Simulation summary

formula	symmetry	case	method	remark	CBM effective mass [m_0]	experiment
triclinic C6H6AlIO2	P-1	P = 0.5 GPa	AK13	doubtful	5.73	-
CsRb2PO4	I-42m	-	TASK	-	0.50	-
cinnabar-type HgSe	P3221	-	DFT (LDA)	-	1.19	HgSe (F-43m): electron mass = 0.03 m_e (density-of-states)
tetragonal MgCu2SnS4	P-42m	-	DFT (r2SCAN)	-	0.29	-
rhombohedral Cs4CdBi2Cl12	R-3m	-	rSCAN	-	0.58	-
tetragonal Cs2HfClBr5	I4mm	-	vdW-DF3-opt1	doubtful	1.50	-
trigonal YScCu2O4	P-3m1	-	LDA+U	-	1.16	-
epsilon-tellurium(IV) iodide	-	uniaxial strain ∥ [001]: +2.25%	DFT (LDA)	-	1.19	-
ilmenite cadmium metastannate	-	uniaxial strain ∥ [1-100]: -1.2%	DFT (r2SCAN)	-	0.21	-
triclinic C4H8N2O2Se	P-1	P = 4.5 GPa	HISS	-	2.51	-
Na2SiMoN4	I-4	+4.5% biaxial strain in the (001) plane, other dimensions held	hybrid DFT (HSE06)	-	1.18	-
K4WO5	I4	+2% biaxial strain in the (110) plane, other dimensions held	r²SCAN-L	-	0.72	-